Calculated properties

## Ge2ScBiSb2Te8 [R3m]
HSE results
remark: doubtful: it includes the strain energy of another functional's geometry
energy of mixing ΔE<sub>mix</sub> (reference states: GeBiSbTe<sub>4</sub> and GeScSbTe<sub>4</sub>, both in space group R3m): 6.460 meV/atom